crystal & system & method & remark & result \\
\hline
the reaction RuO(chd)* → RuO* + chd* on Ru(10-11) & chd: 1,3-cyclohexadiene & harmonic transition-state theory on optB88-vdW//rev-vdW-DF2 & the same calculation in rev-vdW-DF2 missed its lab check on barriers; the path may rise further; only an estimate, as no saddle converged & log10 of the forward rate constant in s⁻¹ at 200 °C 1.6; log10 of the forward rate constant in s⁻¹ at 300 °C 3.6; log10 of the forward rate constant in s⁻¹ at 400 °C 5.0; log10(k$_{rev}$/s⁻¹) at 300 °C, per site at unit coverages 3.8 \\
surface reaction MoOCl$_{4}$_ads → MoOCl$_{3}$_ads + Cl_ads on Mo(321) with 10.8 × 10¹⁴ cm⁻² of preadsorbed H & supercell area of 1.11 nm² & harmonic transition-state theory on r2SCAN+rVV10//rev-vdW-DF2 & the same calculation in rev-vdW-DF2 missed its lab check on clean surfaces' barriers; it may split as it lands; may be too fast, as any rise to the separated fragments isn't counted & log10 of the forward rate constant in s⁻¹ at 200 °C 12.9; log10 of the forward rate constant in s⁻¹ at 300 °C 12.8; log10 of the forward rate constant in s⁻¹ at 400 °C 12.8 \\